{"formula": "Mg₂Cu", "sg": "Fddd", "case": "(130) surface", "xc": "DFT-r2SCAN", "surface energy γ [J/m2]": 1.1}
{"formula": "NiAlCrGeO₆", "sg": "R3", "xc": "r²SCAN+U", "volume [Å³ per atom]": 9}
{"formula": "Mg₃NF₃", "sg": "Pm-3m", "xc": "DFT-r2SCAN", "ΔEf [eV per atom]": -2.8}
{"formula": "CsNi₆Ir₃In₈Sb₂", "sg": "R-3m", "xc": "r²SCAN+rVV10", "D_calc [g/cm³]": 9.09, "formation energy ΔEcp relative to the most competing phases [meV per atom]": 88, "cohesive energy [eV per atom]": 4.17, "D(EF) [per eV per atom]": 0.62}